* amorphous InGaZnO4 of low density (5.24 g/cm³), O atom (bonded to 2 In and 2 Zn at 1.93 to 2.18 Å), defect-free, quenched sample 8: r2SCAN with semicore states (remark: such values missed their lab check; a learned potential made the glass; the sign means little, as η is near 1) ¹⁷O quadrupolar coupling constant C_Q -1.11 MHz